{"formula": "EtSH adsorbed on Ge(100)-(2×1), with one H on each dimer atom", "case": "coverage 0.78 per nm², intact", "xc": "r²SCAN+rVV10", "sum of the net atomic Bader charges over the adsorbate [e]": -0.01, "vacuum level shift upon adsorption [eV]": -0.26}